First-principles data

With RPBE, we obtain for a single Rh adatom on Fe(100) a shortest distance to an Fe atom at the transition state of the lowest-barrier hop of 2.30 Å, a height above the topmost atom of the clean surface at the saddle point of the lowest-barrier hop of 1.30 Å, a Bader charge in the transition state (TS) of the easiest hop of -0.50 e and a magnitude of the adatom's Hirshfeld magnetic moment (spin only) at the easiest hop's transition state of 1.12 μB.